Q: What does DFT-PBEsol give for As1 In1 Se1 Zn1 (No. 160) (remark: without LO-TO splitting)?
A: The highest zone-center phonon frequency is 231 cm-1.

Task: estimate the hybrid DFT (HSE06) result for Cd3 Hg3 S4 Se2 (No. 156).
Answer: calculated smallest direct gap 0.566 eV